{"formula": "TaFe4In", "sg": "F-43m", "xc": "DFT (r2SCAN)", "intensity reflection coefficient at 450 nm [%]": 52, "intensity reflection coefficient at 550 nm [%]": 56, "intensity reflection coefficient at 633 nm [%]": 54, "intensity reflection coefficient at 650 nm [%]": 54}